Calculated properties

crystal	symmetry	system	method	r2SCAN Boltzmann-transport lattice thermal conductivity κ$_{lat}$ at room temperature, averaged over x, y and z, with the mass of one element artificially changed [W/m·K]	lattice thermal conductivity along the most conductive direction at room temperature (BTE, r2SCAN, atomic mass of one element changed) [W/m·K]	lowest directional κ$_L$ at room temperature (r2SCAN, phonon BTE, mass of one element altered) [W/m·K]	lattice thermal conductivity anisotropy κ$_{max}$/κ$_{min}$ at room temperature with one element's mass changed (BTE, r2SCAN)	r2SCAN BTE isotope-pure κ$_{ph}$ at room temperature, averaged over directions, with one element assigned a different mass [W/m·K]	mean relative phonon linewidth at room temperature (BTE, r2SCAN, one element's mass changed) [%]
MgSb2O6	P42/mnm	temperature: 300, mass of: Sb, mass: 300.0	Boltzmann equation in r²SCAN, with Sb's mass set to 300	27.35	29.12	26.46	1.10	27.92	0.82